First-principles data

DFT (PBEsol) run on monoclinic titanium monoxide(010) surface, 8.3 Å thick finished: density of states within about 0.2 eV of the Fermi level = 0.403 states/eV per atom
DFT (PBEsol) run on rock-salt indium phosphide(110) surface (No. 225), 5.9 Å thick finished: density of states within about 0.2 eV of the Fermi level = 0.692 states/eV per atom